Simulation summary

Q: What does r2SCAN+rVV10 give for Pca2₁ Hf0.5Zr0.5O2 with 6.25% Sn on the cation sites ((001) film with ε_xx = ε_yy = -2% in the film plane, one Hf15Zr15Sn2O64 SQS supercell, homogeneous reversal, former spacer layers carrying the polarization afterwards and former polar layers acting as spacers)?
A: The average displacement of the anions with respect to the cations is 0.599 Å and the mean effective charge of an anion over its switching displacement is -2.02 e.

Task: estimate the r2SCAN+rVV10 result for polar orthorhombic (space group No. 29) Hf0.5Zr0.5O2 co-substituted with Al (3.12% of cation sites) and Gd (3.12% of cation sites) plus compensating O-site vacancies (1.56% of O sites) (σ = 0, Hf15Zr15AlGdO63 SQS (one configuration), homogeneous P reversal through Pbcm, O anions traversing the metal planes).
Answer: average displacement of the anions with respect to the cations 0.744 Å and mean effective charge of an anion over its switching displacement -2.01 e

Task: estimate the r2SCAN+rVV10 result for wurtzite GaN with Mg on 8.33% of the cation sites and Si on 8.33% of the cation sites ((0001) film at +2% biaxial strain, one quasi-random Ga40Mg4Si4N48 cell, uniform polarization reversal through the layered hexagonal structure).
Answer: average displacement of the anions with respect to the cations 1.205 Å and mean effective charge of an anion over its switching displacement -3.05 e

Q: What does r2SCAN+rVV10 give for Mg-doped polar orthorhombic ZrO2 (Pca2₁) with Mg on 6.25% of cation sites and charge-compensating vacancies on 3.12% of O sites ((001) film with ε_xx = ε_yy = +2% in the film plane, one Zr30Mg2O62 SQS supercell, homogeneous reversal, former spacer layers carrying the polarization afterwards and former polar layers acting as spacers)?
A: The average displacement of the anions with respect to the cations is 0.438 Å and the mean effective charge of an anion over its switching displacement is -1.90 e.

Q: What does r2SCAN+rVV10 give for wurtzite-phase Zn0.67Mg0.33O in which sulfur occupies 4.17% of the anion positions (stress-free, single Zn32Mg16O46S2 special quasirandom structure, collective polarization reversal through the hexagonal-BN-like intermediate)?
A: The average displacement of the anions with respect to the cations is 1.207 Å and the mean effective charge of an anion over its switching displacement is -1.99 e.

Q: What does r2SCAN+rVV10 give for Ga-doped polar orthorhombic ZrO2 (Pca2₁) with Ga on 6.25% of cation sites and charge-compensating vacancies on 1.56% of O sites ((111) film with ε_xx = ε_yy = -1% in the film plane, one Zr30Ga2O63 SQS supercell, homogeneous reversal, former spacer layers carrying the polarization afterwards and former polar layers acting as spacers) (remark: the polar phase is strongly distorted)?
A: The average displacement of the anions with respect to the cations is 0.410 Å and the mean effective charge of an anion over its switching displacement is -1.97 e.

Task: estimate the r2SCAN+rVV10 result for polar orthorhombic (Pca21) HfO2 with Gd on 6.25% of the cation sites and compensating vacancies on 1.56% of the O sites ((001) film at +1% biaxial strain, one quasi-random Hf30Gd2O63 cell, uniform polarization reversal with the polar and spacer layers swapping roles).
Answer: average displacement of the anions with respect to the cations 0.518 Å and mean effective charge of an anion over its switching displacement -1.90 e

Q: What does r2SCAN+rVV10 give for polar o-ZrO2 co-doped on the cation sublattice with Ge (6.25%) and Sn (6.25%) (stress-free, one SQS (Zr28Ge2Sn2O64), homogeneous switching, polar layers become spacers and spacers become polar)?
A: The average displacement of the anions with respect to the cations is 0.406 Å and the mean effective charge of an anion over its switching displacement is -1.94 e.

Q: What does r2SCAN+rVV10 give for N,H-codoped polar orthorhombic ZrO2 (Pca2_1) with N on 1.56% and H on 1.56% of the anion sites (mechanically free Zr32O62NH cell, single-domain switching, spacer layers turning polar and polar layers nonpolar)?
A: The average displacement of the anions with respect to the cations is 0.572 Å and the mean effective charge of an anion over its switching displacement is -1.97 e.

Q: What does r2SCAN+rVV10 give for wurtzite AlN alloyed with Ca and Ti at 8.33% and 8.33% of the cation sites, respectively ((0001) thin film, in-plane biaxial strain +3%, one Al40Ca4Ti4N48 quasirandom supercell, homogeneous ferroelectric switching along the path through the planar h-BN-like configuration)?
A: The average displacement of the anions with respect to the cations is 1.012 Å and the mean effective charge of an anion over its switching displacement is -3.12 e.

Q: What does r2SCAN+rVV10 give for polar o-ZrO2 co-doped on the cation sublattice with Al (6.25%) and Ta (6.25%) ((001) film, 0% biaxial strain, Zr28Al2Ta2O64 SQS cell, homogeneous polarization switching via Pbcm with O crossing the cation planes)?
A: The average displacement of the anions with respect to the cations is 0.776 Å and the mean effective charge of an anion over its switching displacement is -2.02 e.

Q: What does r2SCAN+rVV10 give for polar o-HfO2 co-doped on the cation sublattice with La (6.25%) and Nb (6.25%) ((001) film with ε_xx = ε_yy = -2% in the film plane, one Hf28La2Nb2O64 SQS supercell, homogeneous reversal, former spacer layers carrying the polarization afterwards and former polar layers acting as spacers)?
A: The average displacement of the anions with respect to the cations is 0.590 Å and the mean effective charge of an anion over its switching displacement is -2.03 e.

Task: estimate the r2SCAN+rVV10 result for wurtzite AlN alloyed with Ca and Si at 16.7% and 16.7% of the cation sites, respectively ((0001) thin film, in-plane biaxial strain +1%, one Al32Ca8Si8N48 quasirandom supercell, homogeneous ferroelectric switching along the path through the planar h-BN-like configuration).
Answer: average displacement of the anions with respect to the cations 1.142 Å and mean effective charge of an anion over its switching displacement -3.03 e

Task: estimate the r2SCAN+rVV10 result for polar orthorhombic (space group No. 29) ZrO2 co-substituted with Y (3.12% of cation sites) and Gd (3.12% of cation sites) plus compensating O-site vacancies (1.56% of O sites) (stress-free, one SQS (Zr30YGdO63), homogeneous switching, polar layers become spacers and spacers become polar).
Answer: average displacement of the anions with respect to the cations 0.523 Å and mean effective charge of an anion over its switching displacement -1.97 e

Task: estimate the r2SCAN+rVV10 result for O-deficient orthorhombic Pca2_1 ZrO2 with uncompensated vacancies on 1.56% of the O sites ((001) orientation, +2% equibiaxial strain, Zr32O63 simulation cell, homogeneous P reversal via Pbcm, O traversing the metal-ion planes).
Answer: average displacement of the anions with respect to the cations 0.723 Å and mean effective charge of an anion over its switching displacement -2.09 e

Q: What does r2SCAN+rVV10 give for polar orthorhombic (Pca21) ZrO2 with Zn on 3.12% of the cation sites and compensating vacancies on 1.56% of the O sites ((111) film at 0% biaxial strain, one quasi-random Zr31ZnO63 cell, uniform polarization reversal through the tetragonal structure)?
A: The average displacement of the anions with respect to the cations is 0.533 Å and the mean effective charge of an anion over its switching displacement is -1.97 e.